Calculated properties

- AlN, N-on-Al antisite defect, charge +3, spin 1/2, about Cs symmetry, nucleus: Al with 4 N at 1.88 to 1.91 Å, 4.77 Å from the atom with the most spin, mean of 2 alike: HSE06 (remark: the isotropic part lacks core polarization) principal ²⁷Al hyperfine value (smallest in size) 0.82 MHz, principal ²⁷Al hyperfine value (middle in size) 0.92 MHz, principal ²⁷Al hyperfine value (largest in size) 1.51 MHz
- alpha-Al₂O₃, interstitial Cu atom, charge +2, spin 1/2, about Ci symmetry, nucleus: Al with 6 O at 1.81 to 1.99 Å and 1 Cu at 2.25 Å, 2.25 Å from the atom with the most spin, mean of 2 alike: HSE06 (remark: the isotropic part lacks core polarization) principal ²⁷Al hyperfine value (smallest in size) -3.92 MHz, principal ²⁷Al hyperfine value (middle in size) -6.38 MHz, principal ²⁷Al hyperfine value (largest in size) -6.96 MHz